Crystal; Symmetry; System; Theory; Remark; Result
orthorhombic Fe-Pt-Ni compound Fe2PtNi; Pmm2; -; EAM (force field); -; bulk modulus 174 GPa
rhombohedral zinc nickel oxide (ZnNi3O4); R-3m; (0001) in-plane biaxial strain of +2%, no out-of-plane cell relaxation; PET-OMat-S (machine-learned potential); -; "strain energy 10.35 meV atom⁻¹; mean in-plane stress (negative in compression) 8.110 GPa"
trigonal copper scandium gallium oxide (Cu2ScGaO4); P-3m1; -; LDA; doubtful; hole eff. mass (directional harmonic avg.) 1.336 m_e
arsenic triselenide; -; 2D slab, uniaxially strained in-plane by +1.2%, normal to a shortest lattice vector; PBEsol; -; EA 4.62 eV
tetragonal Al2PSb; P-4m2; -; PBE; -; computed energy band gap 0.61 eV
rhombohedral magnesium zinc oxide (Mg3ZnO4); R-3m; -; rigid-ion Morse (force field); -; bulk modulus 173 GPa
orthorhombic InCuSSe; Pmm2; uniaxially strained by -2.25% along [100], zero transverse strain; PBEsol; -; "strain energy 4.289 meV atom⁻¹; uniaxial normal stress (compression negative) -2.482 GPa"
Ga2NP; P3m1; -4.5% biaxial strain in the (0001) plane; PBE; -; (0001) out-of-plane strain 2.207 %
orthorhombic titanium palladium silicide (TiPdSi2); Pmc21; biaxial ε_∥ = +1%, (100) plane; PET-OMat-S (machine-learned potential); -; cell volume per atom 15.1 A^3/atom
orthorhombic Mg3SSe2; Imm2; -; PBEsol; doubtful: it includes the strain energy of another functional's geometry; ΔH_f -1.28 eV per atom
rhombohedral zinc silicon nitride; R3m; (0001) in-plane biaxial strain of +1.5%, no out-of-plane cell relaxation; GW (G0W0 from PBE); -; computed energy band gap 1.56 eV
trigonal scandium bismuth aluminum oxide (ScBiAl2O6); P-3m1; -; PBE; -; ΔH_f -2.55 eV per atom
tetragonal In2PAs; P-4m2; P = 2 GPa; GW (G0W0 from PBE); -; computed smallest valence-to-conduction band gap at the same k-point 0.791 eV
trigonal In6ZnSiN8; P3m1; -; PBE; -; ΔH_f -0.05 eV per atom
orthorhombic titanium vanadium nitride (TiVN2); Pmm2; (010) in-plane biaxial strain of +2%, no out-of-plane cell relaxation; r²SCAN; -; "average distance from each atom to its closest neighbor 2.113 Å; distance from vanadium to the closest atom in its first coordination shell 2.098 Å; longest V–neighbour distance in the first coordination sphere 2.126 Å"
rhombohedral Zr4HfC2O3; R-3m; -; SevenNet-0 (machine-learned potential); -; "C44 29.13 GPa; Poisson's ratio ν_H in the Hill approximation 0.398; longitudinal wave speed c_L in a polycrystal 5.633 km s⁻¹; transverse wave speed c_T in a polycrystalline solid 2.317 km s⁻¹; θ_D from elastic constants 335.0 K"
trigonal Al2NP; P3m1; shear strain of +2.25% between the [0001] and [1-100] directions; PBEsol; -; wavenumber of the lowest-lying optical phonon at the Brillouin zone centre (negative if imaginary) 145.1 cm-1
orthorhombic niobium tungsten oxide (NbWO4); Pmn21; -; PBEsol; -; average DOS within approximately ±0.4 eV of the Fermi level 0.431 states/eV per atom
B2 TiRu; Pm-3m; -; r²SCAN; -; "average DOS within approximately ±0.2 eV of the Fermi level 0.223 states/eV per atom; avg. Fermi velocity v_F 7.472 10⁵ m/s"
hexagonal titanium rhenium germanide (TiReGe); P-62m; uniaxial strain ∥ [11-20]: +1%; LDA; doubtful: the k-mesh, or the interpolation on it, may be too coarse; average DOS within approximately ±0.2 eV of the Fermi level 0.240 states/eV per atom
hexagonal scandium iron germanide (ScFeGe); P-62m; -; SevenNet-0 (machine-learned potential); -; ΔH_f -0.62 eV per atom
orthorhombic Ti2ZrSi2Ge; Cmmm; uniaxial strain ∥ [100]: -0.75%; PBE; -; "longest Si–neighbour distance in the first coordination sphere 3.059 Å; average transverse strain 0.275 %"
niobium tungsten telluride (NbWTe4); -; 2D slab, ε_biax = -1.5% in plane; PBE; -; computed energy band gap 0.00 eV
monoclinic lithium tantalum oxide (Li5TaO5); C2/m; uniaxial strain ∥ [100]: +0.75%; PET-MAD-S 1.6 (machine-learned potential); -; cell volume per atom 9.7 A^3/atom